When substitutional N at the O site in a-InGaZnO with In:Ga:Zn = 1:3:2 (O site, defect-free cell: d(O–Ga) = 1.84, 2.01 Å, d(O–Zn) = 1.98, 2.16 Å) is calculated with HSE06 hybrid DFT (remark: a learned potential made the glass; not checked against measurements, and a related check on crystals missed; the RPA puts such levels lower in energy; one site in one model), the charge-state transition level (+/-) under the CBM is 1.04 eV.
When C at the (21-31) twin boundary in hcp Ru (one solute atom per 0.93 nm²) is calculated with RPBE (remark: only its sign in r2SCAN was checked against measurements), the change in Griffith work of interfacial separation per solute atom (Rice-Wang, negative if embrittling), solute at the energetically preferred site on either fracture surface is -0.64 eV.
We ran HSE06 hybrid DFT on an Ir-for-Ga substitution (Ir_Ga) in InGaZnO4 in P2/m (Ga and Zn ordered in rows, charge +1, spin 1/2, about Cs symmetry, nucleus: O with 1 Ga at 1.89 Å, 1 Ir at 1.94 Å and 1 Zn at 2.06 Å, 1.94 Å from the atom with the most spin, mean of 2 alike) and found that its p contribution to the site's PAW-sphere spin magnetisation is 0.059 electrons.
When gaseous W(CO)5(OH2) (name: aquapentacarbonyltungsten) is calculated with ωB97M-V//ωB97X-D3(BJ) (remark: not checked against measurements), the vertical electron affinity (VEA) is 0.83 eV, the adiabatic electron affinity (anion is a weakly bound complex of fragments) is 1.45 eV and the VDE (anion optimizes to a loose complex of fragments) is 2.63 eV.
When the reaction Si-O + NH3 → Si-NH2 + H-O of one molecule with one Si-O bond in phosphorus-doped oxide (PSG) with 1 P per 8 Si (Si32P4O74 cell) (scission of a representative 1.62 Å bond, with 4 O around the attacked silicon and 2 Si subtending 131° at the leaving oxygen) is calculated with r2SCAN on r2SCAN+rVV10 geometries (remark: barely checked against measurements; the glass is a bond-switching model; probably about 0.2 eV too low, to judge by coupled cluster on molecules), the transition state energy E_TS (referenced to the free gas and pristine glass) is 1.86 eV and the energy barrier relative to the most stable pre-reaction complex at the bond is 1.89 eV.
We ran PBE0-D3(BJ)/SMD//B3LYP-D4 on the aqueous cleavage of the In-O bond of InF2(H2O)-OIn(OH)2(H2O) (a cluster model of In2O3) by acid hydrolysis with H3O⁺ (3 further explicit waters, etchant at 1 mol/L, hydrolysis) (remark: this method missed its lab check; the metal has fewer neighbors than in many solids, so may react far more easily than its film; the metal may hold too few waters; ωB97M-V's barriers on metals are below measured ones; forms with a further bridge, which can be much lower, were left out) and found that its Gibbs energy of activation at 25 °C taken as the largest increase from the reactants or any preceding minimum is 43.4 kJ/mol and its log10(k_Eyring/s⁻¹) per bond at 25 °C with 1 mol/L etchant is 5.2.
We ran transition-state theory on r2SCAN+rVV10 on the reaction [C6H6N]* + Ru(EtCp)2 → EtCp* + [C6H6N]Ru(EtCp)* (Ru(EtCp)2 = bis(ethylcyclopentadienyl)ruthenium) at a full inhibitor layer of aniline (bound by aniline → C6H6N* + ½ H2; 4.5 per nm²), less one molecule per cell, on TiN (100), bare (lateral cell area 1.78 nm², under 10 Pa of gas) (remark: not checked against measurements; a lower path may exist; from a constrained structure, not a true saddle; its electronic state is in doubt; the final products' energy is unknown; with estimated vibrations) and found that its log10(net TOF / s⁻¹) at 150 °C, without competing reactions is -50.0, its log10(net TOF / s⁻¹) at 250 °C, without competing reactions is -40.6 and its log10(net TOF / s⁻¹) at 350 °C, without competing reactions is -34.2.
We ran HSE06 on r2SCAN+rVV10 geometries on antipolar orthorhombic (Pbca) Hf0.5Zr0.5O2 with Sc on 6.25% of the cation sites and compensating vacancies on 1.56% of the O sites (clamped to the polar phase's (001) plane at +1% biaxial strain, in its own lowest orientation, one quasi-random Hf15Zr15Sc2O63 cell) (remark: not checked against measurements) and found that its offset of the highest occupied level from that of the polar Pca2_1 film, aligned at the anions is -0.10 eV and its lowest unoccupied level relative to that of the polar Pca21 film, aligned at the anions is 0.03 eV.
We ran r2SCAN+rVV10 on an S vacancy near the interface of amorphous HfO2 on monolayer WS2 (1.5 Å into the monolayer WS2 from interface 2, at a site bonded to 3 W, Fermi level at the VBM of monolayer WS2, against orthorhombic S8) (remark: one site in one model; not checked against measurements) and found that its ΔH_f (q = 0) is 3.18 eV, its ΔH_f (q = -1) is 4.53 eV and its ΔH_f (q = -2) is 6.46 eV.
We ran HSE06 hybrid DFT on t-phase HfO2 (P42/nmc) with 18.8% Al (cation-site basis) and 4.69% compensating O vacancies (O-site basis) (stress-free, Hf26Al6O61 SQS supercell, one configuration) (remark: not checked against measurements; the tetragonal cell is distorted, and is tetragonal only on average) and found that its minimum pseudocubic lattice parameter is 4.990 angstrom, its intermediate-length cell edge in the pseudocubic setting is 5.053 angstrom and its longest pseudocubic lattice parameter is 5.159 angstrom.
We ran r2SCAN meta-GGA on the F-43m phase of SiGe with Sn-for-Ge substitution at 6.25% of the Ge positions (doping level 1.5×10²¹ cm⁻³) (neutral dopants arranged periodically in an ordered alloy, fixed undoped r2SCAN cell, without spin-orbit interaction) (remark: not checked against measurements) and found that its dopant scattering strength for electrons 0.07 eV from the band edge at scattering vector 1.13 Å⁻¹, as rms matrix element times cell volume is 17 eV Å³.
When AlN (wurtzite), Mg content 25% and Zr content 25% of cation sites (stress-free, Al24Mg12Zr12N48 SQS supercell, one configuration) is calculated with r2SCAN+rVV10, the clamped static relative permittivity perpendicular to the c axis is 10.08 and the static dielectric tensor component ε_33 at fixed strain is 15.92.
We ran scalar-relativistic r2SCAN on an isolated pair of neutral Ga and Cs atoms (lowest electronic state found, positive if the Cs end is positive) and found that its dipole moment function μ(R) at R = 1.3 Å is 5.35 D, its dipole moment function μ(R) at R = 1.4 Å is 5.68 D, its dipole moment function μ(R) at R = 1.5 Å is 5.94 D, its dipole moment function μ(R) at R = 1.6 Å is 6.14 D, its dipole moment function μ(R) at R = 1.8 Å is 6.37 D and its dipole moment function μ(R) at R = 2 Å is 6.50 D.
We ran ωB97X-D3(BJ) on gaseous As(SiMe3)Cl2⁺ (doublet, cation of: dichloro(trimethylsilyl)arsine) and found that its As–Si distance is 2.544 angstrom, its As–Cl distance (center to ligand) is 2.102 angstrom, its θ(Cl–As–Cl) is 103 deg, its smallest Cl–As–Si bond angle is 105 deg and its ∠(Cl–As–Si)_max is 106 deg.
We ran HSE06-D3//r2SCAN+rVV10 on In(acac)3 adsorbed on hydroxylated wurtzite ZnO(0001), with 5.6 bridging OH per nm² (adsorbed as the whole molecule, 0.69 per square nanometre) (remark: not checked against measurements; partly dissociated, with a bond stretched by over 18%; the slab has an unscreened polarization field; a bond of the surface opens) and found that its adsorption energy, negative when adsorption is favourable is -2.32 eV.
We ran TASK on a vacant Si site near the interface between a pseudomorphic Si0.75Ge0.25 layer and its Si(001) substrate (interface 1, 2.1 Å into Si0.75Ge0.25, 4×Si coordination) (remark: one site in one model; shallow levels aren't counted; a nearby site is lower; a lower state of another sort isn't counted) and found that its stable defect charge at E_F − E_V = 0, with E_V that of Si0.75Ge0.25 is 0.00 e and its stable charge state at the CBM of Si0.75Ge0.25 is -2 e.